First-principles data

Formula & Symmetry & Case & Functional & Remark & Result \\
\hline
RuTi$_{2}$Sr$_{3}$O$_{9}$ & Cmmm & vanadium at the Ti position, 1 in 4 & r2SCAN+D3(BJ)-ATM & doubtful: it includes the strain energy of another functional's geometry & substitution energy 1.96 eV \\
BaPt2Zn2 & I4/mmm & (100) surface, 6.5 Å film & DFT (PBEsol) & - & specific surface energy 1.00 J/m^2 \\
Bi2O2ClBr & P4mm & sheet, 1 layer & r2SCAN+D3(BJ) & - & E$_{vac}$ − E$_{CBM}$ 4.61 eV \\
UCoGa5 & P4/mmm & - & DFT-LDA & - & density of electronic states g(E) within roughly 0.4 eV on either side of the Fermi level 0.895 states/eV per atom \\